First-principles data

We ran PET-OMAD-S (machine-learned potential) on In₅Ga₂AsSb₆ in R3m, #160 and found that its cell volume per atom is 31.9 Å³/atom.
When ScGaAl₂N₄ in Pm, #6 (biaxial ε_∥ = -1%, (100) plane) is calculated with MGGAC, the calculated minimum vertical band gap is 4.158 eV.
We ran PET-OMAD-S+D3(BJ) (machine-learned potential) on Li2InAlSe4 in I-4 and found that its elastic stiffness constant C44 is 21.74 GPa, its Voigt-Reuss-Hill Poisson ratio ν_VRH is 0.339, its isotropic aggregate V_P is 3.744 km s⁻¹, its transverse elastic wave velocity in the polycrystal is 1.850 km s⁻¹ and its Θ_D (elastic) is 216.6 K.
When AgCuF₆ in P312, #149 ([11-20], [1-100] shear strain component = +1.2%) is calculated with GGA-PBEsol, the net magnetization is 0.00 μB/atom.